HfTaMo₁₄ (Cmmm); r²SCAN; mean Hf Bader volume 13.1 Å^3; mean Ta Bader volume 15.4 Å^3; mean Mo Bader volume 16.3 Å^3
Ti2O3 (P-1); r2SCAN+U; mean Ti Bader volume 8.3 Å^3; mean O Bader volume 12.6 Å^3
ScNbNi₂Sn₂ (R3m); r²SCAN; mean Sc Bader volume 11.3 Å^3; mean Nb Bader volume 16.0 Å^3; mean Ni Bader volume 17.0 Å^3; mean Sn Bader volume 24.1 Å^3
C₁₅H₁₆N₅O₃ (P1̄); r2SCAN+rVV10; mean C Bader volume 9.4 Å^3; mean H Bader volume 5.7 Å^3; mean O Bader volume 17.2 Å^3; mean N Bader volume 11.8 Å^3
Cu₂FeAsO₆ (P1); r2SCAN+U; mean Cu Bader volume 8.9 Å^3; mean Fe Bader volume 7.8 Å^3; mean As Bader volume 6.0 Å^3; mean O Bader volume 11.1 Å^3
Sr5BiAs2 (I4/mcm); r2SCAN+rVV10; mean Sr Bader volume 22.8 Å^3; mean Bi Bader volume 64.0 Å^3; mean As Bader volume 42.1 Å^3
Tl₂CuHgBr₅ (Cmc2₁); r2SCAN+rVV10; mean Tl Bader volume 29.9 Å^3; mean Cu Bader volume 15.4 Å^3; mean Hg Bader volume 21.5 Å^3; mean Br Bader volume 33.2 Å^3
BaYNiS₃ (Cmcm); r²SCAN; mean Ba Bader volume 25.9 Å^3; mean Y Bader volume 14.1 Å^3; mean Ni Bader volume 13.3 Å^3; mean S Bader volume 28.1 Å^3
Mg₃₀CoMnO₃₂ (P4/mmm); r2SCAN+U; mean Mg Bader volume 4.5 Å^3; mean Co Bader volume 8.8 Å^3; mean Mn Bader volume 8.9 Å^3; mean O Bader volume 14.0 Å^3
HfW₂O₈ (P3̄m1); r2SCAN+rVV10; mean Hf Bader volume 10.0 Å^3; mean W Bader volume 11.4 Å^3; mean O Bader volume 17.0 Å^3
Y₆InSi₂Te₃ (C2/m); r2SCAN+rVV10; mean Y Bader volume 17.0 Å^3; mean In Bader volume 39.5 Å^3; mean Si Bader volume 36.0 Å^3; mean Te Bader volume 40.7 Å^3
Mn₂CoAl (P4mm); r²SCAN; mean Mn Bader volume 13.3 Å^3; mean Co Bader volume 15.9 Å^3; mean Al Bader volume 8.7 Å^3
YZn₂Ga (Amm2); r²SCAN; mean Y Bader volume 16.1 Å^3; mean Zn Bader volume 18.0 Å^3; mean Ga Bader volume 20.7 Å^3
VC₁₀N₂H₈F₃ (I222); r2SCAN+rVV10; mean N Bader volume 13.2 Å^3; mean H Bader volume 5.7 Å^3; mean V Bader volume 7.8 Å^3; mean C Bader volume 10.6 Å^3; mean F Bader volume 15.4 Å^3
La₂FeRuSi₂ (P4̄m2); r²SCAN; mean La Bader volume 25.7 Å^3; mean Fe Bader volume 13.6 Å^3; mean Ru Bader volume 18.9 Å^3; mean Si Bader volume 20.6 Å^3
Ni9RuGa2 (P4/mmm); r²SCAN; mean Ni Bader volume 11.0 Å^3; mean Ru Bader volume 14.0 Å^3; mean Ga Bader volume 11.1 Å^3
Zr₆Ni₂₀P₁₃ (P6̄); r²SCAN; mean Zr Bader volume 13.0 Å^3; mean Ni Bader volume 10.7 Å^3; mean P Bader volume 14.6 Å^3
Ti₂IrAl₃ (P6₃/mmc); r²SCAN; mean Ti Bader volume 12.1 Å^3; mean Ir Bader volume 34.5 Å^3; mean Al Bader volume 9.9 Å^3
Sr2C2At (C2/c); r2SCAN+rVV10; mean Sr Bader volume 20.2 Å^3; mean C Bader volume 19.6 Å^3; mean At Bader volume 52.6 Å^3
Cs₂K₄Be₂O₅ (C2/m); r²SCAN; mean Cs Bader volume 33.3 Å^3; mean K Bader volume 18.7 Å^3; mean Be Bader volume 1.7 Å^3; mean O Bader volume 18.8 Å^3
BaHgGa₂Br₈ (R3̄); r2SCAN+rVV10; mean Ba Bader volume 29.3 Å^3; mean Hg Bader volume 42.1 Å^3; mean Ga Bader volume 12.7 Å^3; mean Br Bader volume 39.3 Å^3
W₃MoTe₄Se₄ (P3m1); r2SCAN+rVV10; mean W Bader volume 15.3 Å^3; mean Mo Bader volume 15.5 Å^3; mean Te Bader volume 28.6 Å^3; mean Se Bader volume 25.1 Å^3
CaIn₂O₄ (Pnma); r²SCAN; mean Ca Bader volume 11.6 Å^3; mean In Bader volume 11.6 Å^3; mean O Bader volume 13.3 Å^3
EuCu₂SiS₄ (I4̄2m); r²SCAN; mean Eu Bader volume 20.0 Å^3; mean Cu Bader volume 14.6 Å^3; mean Si Bader volume 5.5 Å^3; mean S Bader volume 25.0 Å^3
Ca₂Pt₂InGa₃ (Cm); r²SCAN; mean Ca Bader volume 13.6 Å^3; mean Pt Bader volume 26.4 Å^3; mean In Bader volume 23.4 Å^3; mean Ga Bader volume 18.8 Å^3
Ti₆AuSn (Pm3̄); r²SCAN; mean Ti Bader volume 13.5 Å^3; mean Au Bader volume 28.3 Å^3; mean Sn Bader volume 27.7 Å^3
C₁₂H₁₂CaN₂O₈ (P2₁/c); r2SCAN+rVV10; mean Ca Bader volume 11.7 Å^3; mean C Bader volume 9.2 Å^3; mean O Bader volume 17.2 Å^3; mean N Bader volume 9.6 Å^3; mean H Bader volume 4.3 Å^3
Hf₂TaCo₂ (Immm); r²SCAN; mean Hf Bader volume 14.8 Å^3; mean Ta Bader volume 18.2 Å^3; mean Co Bader volume 17.2 Å^3
CaCo2Si3 (Cmcm); r²SCAN; mean Ca Bader volume 13.1 Å^3; mean Co Bader volume 13.3 Å^3; mean Si Bader volume 15.2 Å^3
La₃Au₂Al₄ (C2/m); r²SCAN; mean La Bader volume 24.6 Å^3; mean Au Bader volume 35.7 Å^3; mean Al Bader volume 18.7 Å^3
Pt7Ag3 (Amm2); r²SCAN; mean Pt Bader volume 16.5 Å^3; mean Ag Bader volume 14.0 Å^3
HfZr₂IrAg₂Al₃ (Amm2); r²SCAN; mean Hf Bader volume 15.3 Å^3; mean Zr Bader volume 15.2 Å^3; mean Ir Bader volume 34.3 Å^3; mean Ag Bader volume 27.5 Å^3; mean Al Bader volume 9.4 Å^3